Simulation summary

## BCl3 adsorbate on a bare m-HfO2(001) slab, molecular adsorption, coverage 0.95 nm⁻²
r²SCAN+rVV10 results
remark: the surface is metastable, as it has a lower form; at best metastable, as a reacted form is lower in r2SCAN+rVV10; a bond of the surface opens
shortest interfacial Cl-Hf bond, adsorbate Cl to substrate Hf: 2.72 Å
shortest interfacial B-O bond, adsorbate B to substrate O: 1.39 Å
largest change in B–Cl bond distance upon adsorption: 0.293 Å